Q: What does HSE06 give for the (010) facet of AlAsInP [Cm, monoclinic] (6.1 Å thick layer)?
A: The E_surf is 0.77 J/m2.

Task: estimate the PBEsol result for the (11-20) facet of ordered Rb0.5K2.5As [P3m1, trigonal] (8.7 Å thick layer) (remark: doubtful).
Answer: work function Φ 2.29 eV

Task: estimate the r2SCAN+rVV10 result for the (100) surface of KAgF3 [Pnma] (12.3 Å film).
Answer: E_surf 0.41 J/m2

Q: What does PBEsol give for CaSnZn [Pnma, orthorhombic] (remark: without LO-TO splitting)?
A: The highest optical phonon frequency at Γ is 209 cm-1.